{"formula": "Sc₂Hf₂CuAg₃", "sg": "I4mm", "xc": "GGA-PBE", "remark": "doubtful: it includes the strain energy of another functional's geometry", "energy relative to the composition-weighted average of ScHfCu₂ and ScHfAg₂ in their P4/mmm forms [meV per atom]": 13.15}
{"formula": "Sc₂Hf₂Cu₃Ag", "sg": "I4mm", "xc": "revPBE", "remark": "doubtful: it includes the strain energy of another functional's geometry", "energy relative to the composition-weighted average of ScHfCu₂ and ScHfAg₂ in their P4/mmm forms [meV per atom]": 14.42}